We ran PBE on TaTi₇SiC₃ (space group Cm, No. 8) (under +3% shear between [001] and [010]) and found that its average distance from each atom to its closest neighbor is 2.136 angstrom, its minimum first-shell distance around Ta is 2.127 angstrom and its maximum distance from Ta to its first-shell neighbors is 2.138 angstrom.
We ran MACE-MPA-0 (machine-learned potential) on GeS (space group R3m, No. 160) ((0001)-plane biaxial strain: -4.5%) (remark: doubtful: it relaxed to a cell whose proportions differ from the given one's by over 8%; without LO-TO splitting) and found that its highest optical phonon frequency at Γ is 277 cm-1.